| Crystal | Space group | Case | Method | Remark | Result | lab value |
|---|---|---|---|---|---|---|
| SnSi5 | Imm2, orthorhombic | - | DFT (LDA) | - | V/N 21.4 Å³/atom | - |
| InAl2 | I4/mmm, tetragonal | at 8 GPa | DFT (LDA) | - | V/N 17.0 Å³/atom | - |
| GaAl2P3 | P3m1, trigonal | on the lattice of InAl2P3 | PBE+D3(BJ) | doubtful | conduction-band effective mass 0.14 mₑ | - |
| Ag3Se2 | P-421m, tetragonal | - | PET-OMat-S (machine-learned potential) | without LO-TO splitting | highest-frequency Γ mode without LO–TO splitting 167 cm^-1 | - |
| cubic SrTiO3 | Pm-3m | - | DFT (LDA) | - | density 5.291 g/cc; average distance from each atom to its closest neighbor 2.091 Å; lattice constant a 3.862 Å; average of the 6 shortest interatomic distances from the Ti site 1.931 Å | density = 5.13 g/cm³ (synthetic), a = 3.9 Å (cubic perovskite, ceramic, 298 K, powder XRD) |
| Cd7S3Se2Te2 | Imm2, orthorhombic | - | SevenNet-l3i5 (machine-learned potential) | - | compression modulus 44 GPa | - |
| Ti3CoSi8 | Pm-3m, cubic | - | DFT (r2SCAN) | - | V/N 16.4 Å³/atom | - |
| ε-Bi2O3 | - | +1% biaxial strain in the (100) plane, other dimensions held | HSE06@PBE | - | calculated bandgap 3.38 eV | Bi2O3 (phase not stated): band gap = 2.8 eV (n-type) |
| MnCl2 | C2/m, monoclinic | +1.5% shear strain between [010] and [100] | DFT (LDA) | - | magnetization M 0.00 Bohr magnetons per atom | - |
| TaVN | P4/nmm, tetragonal | - | PET-MAD-S 1.6 (machine-learned potential) | - | ΔHf -1.01 eV/atom | - |
| Ga2AlP3 | P3m1 | - | DFT-PBE | - | conduction-band effective mass 0.37 mₑ | - |
| ThZr2O6 | C2/m, monoclinic | - | DFT (r2SCAN) | - | density 6.403 g/cc; average distance from each atom to its closest neighbor 2.067 Å; lattice constant a 10.69 Å; unit-cell edge length b 3.953 Å; c 7.244 Å; β (conventional cell) 120.1 degrees | - |